| Compound | Case | Theory | Remark | Result |
|---|---|---|---|---|
| cyclo[C(CH2CH3)CH2CH2CHCH] adsorbed on Ni-terminated δ-Ni2Si(100) (axes b < a < c) | - | rev-vdW-DF2 | this method missed its lab check | formation energy with CH4(g) and H2(g) as reference states 4.88 eV |
| single water molecule incorporated molecularly or as two hydroxyl groups in amorphous indium gallium zinc oxide (In:Ga:Zn = 5:1:6) | at a site beside a void where it rests at charge 0 as two hydroxyls, with O bonded to Zn at 1.99 Å, In at 2.30 Å, In at 2.47 Å, and O bonded to Zn at 2.01 Å, Zn at 2.03 Å, In at 2.16 Å, Fermi level at the conduction band minimum, against water vapour | r2SCAN | a learned potential made the glass; not checked against measurements, and a related check on crystals missed; without dispersion; one site in one model | energy required to form the defect in charge state 0 -1.20 eV |
| SiHF(ads) on Ir(211) | - | optB88-vdW//rev-vdW-DF2 | the same calculation in rev-vdW-DF2 missed its lab check; some starts fell apart, so it may be short-lived | E_form (ref. HF(g), SiH4(g), H2(g)) -3.16 eV |
| Al(CH3CH(CH2)CH3)(EtCp) adsorbed on Al/Ir-terminated IrAl(110) | - | optB88-vdW//rev-vdW-DF2 | the same calculation in rev-vdW-DF2 missed its lab check | reaction energy of formation from solid aluminum, gaseous CH4 and gaseous H2 6.21 eV |
| single N2 molecule in an interstitial position in amorphous 3:1 In-Ga oxide | void-adjacent sites (mean), Fermi energy at the CB minimum, w.r.t. N2 gas | HSE06 (relaxed in HSE06) | a learned potential made the glass; not checked against measurements; without dispersion | energy required to form the defect in charge state 0 1.72 eV |
| AlHI(ads) on Cu(111) | - | r²SCAN+rVV10//rev-vdW-DF2 | the same calculation in rev-vdW-DF2 missed its lab check; an adsorbate has partly split | E_f relative to Al(s) and HI(g) -2.21 eV |
| cyclic adsorbate cyclo[C(CC)CHCHC(CO)CHCH] on a Ru(10-11) slab | - | r²SCAN+rVV10//rev-vdW-DF2 | the same calculation in rev-vdW-DF2 missed its lab check | E_form (ref. CH4(g), H2O(g), H2(g)) 8.77 eV |
| Ti(cyclo[CCHCHCHCHCH]) adsorbed on Si-terminated TiSi(210) (axes b < c < a) | - | optB88-vdW//rev-vdW-DF2 | the same calculation in rev-vdW-DF2 missed its lab check | reaction energy of formation from solid titanium, gaseous CH4 and gaseous H2 5.34 eV |
| SiH3SiHSiH3 adsorbed on Ru/Si-terminated CsCl-type RuSi(110) precovered with 1.2 dmbd per nm² | 1.7 nm² cell, dmbd: 2,3-dimethylbutadiene | r²SCAN+rVV10//rev-vdW-DF2 | the same calculation in rev-vdW-DF2 missed its lab check on clean surfaces; a bond is so stretched that an adsorbate may be little more than its pieces; an adsorbed state may be short-lived | formation energy with SiH4(g) and H2(g) as reference states -2.88 eV |
| oxygen interstitial in a-InGaZnO4 | at a site where it rests at charge 0 as a peroxide ion, with O bonded to Ga at 1.94 Å, Ga at 2.32 Å, and O bonded to Ga at 1.89 Å, Zn at 2.27 Å, Zn at 2.36 Å, Fermi level at the conduction band minimum, against ½O2 | HSE06 | a learned potential made the glass; not checked against measurements, and a related check on crystals missed; one site in one model | energy required to form the defect in charge state 0 1.14 eV; energy required to form the defect in charge state -2 -1.10 eV |
| cyclic C(CH2CH3)(SiH)CHCHCHCH adsorbed on Si-terminated CoSi2(111) | - | optB88-vdW//rev-vdW-DF2 | the same calculation in rev-vdW-DF2 missed its lab check | E_form (ref. CH4(g), SiH4(g), H2(g)) 5.88 eV |
| nitrogen incorporated in place of oxygen in an amorphous oxide of In, Ga and Zn in the atomic ratio 2:3:1 | on the oxygen site formerly bound to gallium at 1.91 Å, zinc at 1.95 and 1.98 Å and indium at 2.20 Å, Fermi energy at the conduction band edge, with respect to ½N2 and ½O2 | DD-PBE0 | a learned potential made the glass; not checked against measurements, and a related check on crystals missed; a single hole may be bound too weakly; one site in one model | energy required to form the defect in charge state 0 4.83 eV |
| CH3CH2CH2 adsorbed on the N termination of epsilon-TaN(10-11) | - | rev-vdW-DF2 | this method missed its lab check | formation energy with CH4(g) and H2(g) as reference states 0.64 eV |
| MoF adsorbed on Si-terminated Mo3Si(110) | - | rev-vdW-DF2 | this method missed its lab check | reaction energy of formation from solid molybdenum, gaseous HF and gaseous H2 -0.47 eV |
| fluorine incorporated in place of oxygen in an amorphous oxide of In, Ga and Zn in the atomic ratio 4:2:3 | in place of an O atom that had three In neighbors at 2.05, 2.10 and 2.11 Å, Fermi level at the bottom of the conduction band, with 1/2 F2 and 1/2 O2 as references | DD-PBE0 | a learned potential made the glass; not checked against measurements; one site in one model | energy required to form the defect in charge state +1 -0.74 eV; energy required to form the defect in charge state -1 -0.09 eV |
| AlH2(ads) on Mo(110) | - | rev-vdW-DF2 | this method missed its lab check; some starts fell apart, so it may be short-lived | E_f relative to Al(s) and H2(g) -1.35 eV |